Computed values

With r²SCAN+rVV10, we obtain for an isolated slab with 8 metal-atom layers built from bulk ferroelectric Pca21 ZrO2 in the (101) orientation (polar direction [001], 1×2 periodicity, adsorbed F⁻ (positive face) and F substituting for lattice O (negative face), each at 3 per 74 Å² cell) (remark: not checked against measurements) a vacuum level step across the film (positive-polarization side minus negative-polarization side) of 0.14 eV. With RPBE, we obtain for diffusion of In along the Rh(111)–α-Al2O3(0001) coincidence boundary, Al2O3 being Al-terminated (near-coincidence 3:1 cell, rotated through 30°, Al2O3 layer under -2.2% and -2.2% in-plane strain) (remark: the same calculation in r2SCAN missed its lab check; an idealized interface; the cell's two interfaces act on each other across the thin layer) an E_seg relative to the most stable bulk Rh site (negative = bound) of -0.45 eV. With harmonic transition-state theory on optB88-vdW//rev-vdW-DF2, we obtain for CH3OH* → CH3* + OH* on C2H5-precovered Ru(0001) (5.9 C2H5/nm²) (lateral cell area: 1.02 nm²) (remark: the same calculation in rev-vdW-DF2 missed its lab check on clean surfaces' barriers; the program warned about an electronic state; a lower path, on which other bonds change too, may exist) a log₁₀ of the forward rate constant k_f (s⁻¹) at 200 °C of -9.8, a log₁₀ of the forward rate constant k_f (s⁻¹) at 300 °C of -6.0, a log₁₀ of the forward rate constant k_f (s⁻¹) at 400 °C of -3.3, a log10(k_rev/s⁻¹) at 300 °C, per site at unit coverages of -6.4 and a log10 of the unblocked reaction probability per gas-surface encounter at 300 °C (no blocking by the layer) of -18.3. Calculations on a surface Ta atom (bonded to H and 10 Ta; level with the adsorbate-free surface's top heavy atom; one of 2 alike) beside the adsorbed product of the step OMe* → H2C=O* + H* (earlier: OMe is adsorbed alone) on bare Ta(110) (coverage 0.81 per nm²) with RPBE ΔSCF on r²SCAN+rVV10 geometries (remark: the product may have lower forms) yield a Ta 4f7/2 core-level binding energy (CLBE, Fermi-level reference, aligned to one measured peak) of 21.98 eV and a Ta 4f7/2 CLS relative to the substrate component of 0.42 eV. Calculations on an O atom (neighbours Ga at 2.03 Å (which has 5 O), In at 2.08 Å (5 O), In at 2.11 Å (6 O), Ga at 2.12 Å (6 O)) in indium gallium oxide (amorphous, 1 In per 2 Ga) (non-defective cell, melt-quench realization 2, spectrum broadened by 1 eV, photon energies calibrated using the experimental ZnO peak) with LAK with a full core hole on r²SCAN geometries (remark: such values missed their lab check; a learned potential made the glass) yield an onset energy of the oxygen K-edge NEXAFS spectrum at the 0.25 Mb level of 531.62 eV, a center of gravity of the O K-edge absorption from 528 to 548 eV of 539.03 eV, an O K-edge XANES peak energy (peak 1 of 2) of 535.4 eV and an O K-edge photoabsorption peak location (no. 2 of 2) of 540.7 eV. With r²SCAN+rVV10, we obtain for an NbOI2-type monolayer of HfOBr2 (relaxed from a polar start) (remark: it has no polar well; another form is lower than the polar one) a lattice constant along the metal–oxygen chains of 3.931 Å, a lattice parameter along the halogen-bridged axis of 7.673 Å and a metal dimerization, long minus short metal-metal distance across the halogen bridges of 0.000 Å. Calculations on the reaction O-AlH2(NMe3)* + H2O → O-AlH(OH)(NMe3)* + H2 (co-reactant's ligand exchange; following O-H* + AlH3(NMe3) → O-AlH2(NMe3)* + H2; the grafted Al is bonded to one O of the surface) on hydroxylated α-cristobalite SiO2(101) (single silanols, 4.9 OH/nm²) (lateral cell size 1.63 nm²) with r²SCAN+rVV10 (remark: charges from the smooth valence density) yield a Bader charge on the reacting Al atom in the transition state of 2.39 e. Calculations on P vacancy at the In-type core of a perfect 60-degree dislocation in indium monophosphide (F-43m) (Burgers vector 1/2⟨110⟩, line along ⟨110⟩, glide plane (111), core structure: glide set, with a 5/7 ring and a single period, one defect per 16.7 Å of line) with HSE06 on r²SCAN geometries (remark: the same calculation in r2SCAN missed its lab check in Si; includes the potential of a charged line, which depends on the cell) yield a binding energy to the dislocation in charge state +1 (positive = attractive) of 1.02 eV and a binding energy to the dislocation in charge state -1 (positive = attractive) of 1.78 eV. With r²SCAN+rVV10, we obtain for the reaction Si-O + CH3OH → Si-OCH3 + H-O of one molecule with one Si-O bond in Si28B6P4O75 glass (a borophosphosilicate with Si, B and P in the atomic proportions 14:3:2) (at a typical Si–O–Si linkage of 143°, breaking bond 1.62 Å, target Si bonded to 4 O, leaving O to 2 Si) (remark: this method missed its lab check on reaction energies; the glass is a bond-switching model) a Gibbs free energy of reaction at 25 °C with each gas at 1 bar of 1.00 eV, a Gibbs free energy of reaction at 400 °C with each gas at 1 bar of 1.69 eV and a Gibbs free energy of reaction at 900 °C with each gas at 1 bar of 2.55 eV. With r2SCAN, we obtain for an In atom (bonded to 5 O; 3.57 Å from the defect) at an O vacancy holding one H (charge +1; as H on metal; the missing O was bonded to 2 In and 1 Ga; nearest metals Ga at 2.0 Å, In at 2.1 Å, In at 2.2 Å, In at 3.4 Å and In at 3.6 Å) in indium gallium oxide (amorphous, 2 In per 1 Ga) (remark: not checked against measurements; a learned potential made the glass; includes a lasting rearrangement of the glass; without the cell's charged background, about 0.2 eV higher per unit of positive charge; with the core hole its sign may differ) an initial-state indium 1s core-electron binding energy minus its mean value in the film without defects of 0.11 eV and a ΔE_B(In 1s, initial state) with respect to the same site in the defect-free cell of 0.07 eV. Calculations on the Au interstitial in Bi3SbTe6 (R-3m) (chemically ordered alloy) with r²SCAN+rVV10 yield an Au–Bi nearest-neighbour bond length for charge -1 of 2.69 Å. Calculations on the gas-phase reaction Mo(cyclo[CH2CHCHCHCHCHCH])(CO)2 + Si(NH2)(OSiH3)3 → MoH(NHSi(OSiH3)3)(cyclo[CH2CHCHCHCHCHCH])(CO)2 (second reactant: a molecular model of an amino group on oxide; surface modeled: silicon oxynitride) with ωB97M-V//ωB97X-D3(BJ) (remark: not checked against measurements; a species has a lower, rearranged form; the path may end in a higher isomer of the product) yield a molar reaction enthalpy Δ_rH at T = 298 K of -64.8 kJ/mol, a Δ_rG(100 °C, 1 bar) of 19.3 kJ/mol, a Δ_rG(200 °C, 1 bar) of 42.4 kJ/mol, a Δ_rG(300 °C, 1 bar) of 65.4 kJ/mol and a Δ_rG(400 °C, 1 bar) of 88.4 kJ/mol. Calculations on an O atom (bonded to 3 Ga; 2.74 Å from the defect) at an O vacancy holding one H (charge +1; as H on metal; the missing O was bonded to 3 Ga; nearest metals Ga at 1.7 Å, Ga at 1.9 Å, Ga at 2.8 Å, Ga at 2.9 Å and Ga at 3.2 Å) in glassy Ga2O3 with LAK on r²SCAN geometries (remark: such values missed their lab check; a learned potential made the glass) yield a C_Q (e²qQ/h) of ¹⁷O of 6.83 MHz. With PBEsol ΔSCF on r²SCAN+rVV10 geometries, we obtain for a Zr atom (bonded to 4 N, and to N of the surface) of intact adsorbed Zr(NEtMe)4 on bare cubic TaN(100), distorted (coverage 0.65 per nm²) (remark: not checked against measurements; the thin slab distorts; the surface is metastable, as it has a lower form; the slab is probably too thin, so it may be 0.4 eV off; less sure for a transition metal in a compound) a core-level Zr 3d5/2 binding-energy shift (relative to Zr bonded to 4 N in gaseous Zr(NEtMe)4, after adding the adsorbate-free surface's work function) of -1.07 eV. With PBEsol, we obtain for a vacant Y site complexed with Hf at the Y position in cubic yttrium sesquioxide (Ia-3) (ground-state configuration along the migration path) (remark: a rival form or path lies close; not checked against measurements) a lowest principal value of the force dipole tensor at defect charge q = -2, Fermi level at the top of the valence band (positive when it dilates the crystal) of -3.1 eV, a middle eigenvalue of the elastic dipole tensor, charge state -2, E_F at the valence band maximum (positive for lattice expansion) of 0.8 eV and a P_max(q = -2, E_F = E_VBM), largest eigenvalue of the elastic dipole tensor (positive = expansion) of 8.7 eV. With detailed balance with unit sticking on r²SCAN+rVV10//rev-vdW-DF2, we obtain for C2H4 adsorbed on Al/Cu-terminated θ-CuAl2(101) (remark: the same calculation in rev-vdW-DF2 missed its lab check on binding energies) a base-10 logarithm of the desorption rate constant in s⁻¹ at 200 °C of 10.3, a base-10 logarithm of the desorption rate constant in s⁻¹ at 300 °C of 11.4 and a base-10 logarithm of the desorption rate constant in s⁻¹ at 400 °C of 12.1.